DFT-PBEsol predicts that FeCoB (Fmmm, #69) has a net magnetic moment μ of 0.92 μ_B/atom.
PBE+D3(BJ) gives an isolated sheet of CoNiO4 (P2/m, #10) (1 layer thick) a net magnetic moment μ of 0.17 μ_B/atom.
DFT (r2SCAN) predicts that the (10-11) surface of NiFe (R-3m) (4.3 Å film) has a net magnetic moment μ of 1.82 μ_B/atom.
DFT-PBEsol predicts that the (111) surface of γ′-Ni3Al (Pm-3m) (6.1 Å film) has a net magnetic moment μ of 0.18 μ_B/atom.
DFT-PBE gives the (10-10) surface of CdMnTe2 (P-3m1) (3.7 Å film) (remark: not the ground state) a net magnetic moment μ of 1.16 μ_B/atom.
PBEsol+U predicts that the (010) SrCuFeO3 surface (Amm2, #38) (7.9 Å thick layer) has a net magnetic moment μ of 0.67 μ_B/atom.
DFT-PBEsol predicts that Fe3ZnC (Pm-3m) has a net magnetic moment μ of 0.83 μ_B/atom.
RPBE gives the (110) surface of MoOS (F-43m) (9.8 Å film) (remark: doubtful: the cells may differ in a second way, such as a distortion that only some of them made, so their differences needn't come from the stated change) a net magnetic moment μ of 0.39 μ_B/atom.
DFT-PBE gives Pt2Ni (P-3m1, #164) a net magnetic moment μ of 0.48 μ_B/atom.
DFT (LDA) predicts that VMnO3 (R32, #155) has a net magnetic moment μ of 1.14 μ_B/atom.
DFT (LDA) gives the (110) surface of MnFe2Si (Fm-3m) (5.8 Å film) a net magnetic moment μ of 0.53 μ_B/atom.
DFT-PBE predicts that the (001) CrSb2 surface (Pnnm, #58) (4.7 Å thick layer) has a net magnetic moment μ of 1.14 μ_B/atom.